Computed values

With BLYP, we obtain for the (001) surface of CrNi2 [I4/mmm] (10.7 Å film) (remark: doubtful: it includes the strain energy of another functional's geometry) a surface energy of 1.58 J/m².
Calculations on the (101̄0) surface plane of hexagonal Sr₆RhSb₂ [No. 189] (7.5 Å film) with HSE03 (remark: doubtful: it includes the strain energy of another functional's geometry) yield a surface energy of 0.44 J/m².
Calculations on the (110) surface plane of tetragonal MoPd₈ [No. 139] (11.6 Å film) with GGA-PBEsol yield a surface energy of 1.77 J/m².
Calculations on the (101) surface of LaAuO [P4/nmm] (3.5 Å film) with r²SCAN yield a surface energy of 0.73 J/m².
Calculations on the (110) surface plane of tetragonal V₂NiCu [No. 123] (5.3 Å film) with MACE-MPA-0 (machine-learned potential) yield a surface energy of 2.13 J/m².
Calculations on the (100) surface of NbW8 [I4/mmm] (9.5 Å film) with HSE12 (remark: doubtful: it includes the strain energy of another functional's geometry) yield a surface energy of 4.68 J/m².
Calculations on the (112̄0) surface plane of trigonal Pt₂PdNi₃ [No. 156] (4.0 Å film) with WC (remark: doubtful: it includes the strain energy of another functional's geometry) yield a surface energy of 2.45 J/m².
With GGA-PBEsol, we obtain for the (001) surface plane of tetragonal Ti₄Nb₃ [No. 139] (11.1 Å film) a surface energy of 2.65 J/m².
With GGA-PBEsol, we obtain for the (100) surface plane of orthorhombic MnVSb₂O₈ [No. 65] (9.7 Å film) a surface energy of 0.49 J/m².
With GGA-PBEsol, we obtain for the (100) surface plane of tetragonal TiAl₃N₄ [No. 139] (4.1 Å film) a surface energy of 1.55 J/m².
With GGA-PBEsol, we obtain for the (11-20) surface of MoRuIrO6 [P3m1] (6.9 Å film) (remark: doubtful) a surface energy of 1.45 J/m².
With optB88-vdW, we obtain for the (112̄0) surface plane of rhombohedral CsAuF₆ [No. 148] (8.0 Å film) (remark: doubtful: it includes the strain energy of another functional's geometry) a surface energy of 0.23 J/m².